Calculated properties

Calculations on BaYCuTe2Se [Cmcm] (temp. 300 K) with r²SCAN+rVV10 yield a 50% thermal conductivity accumulation frequency of 38 cm-1 and a 90% thermal conductivity accumulation frequency of 103 cm-1.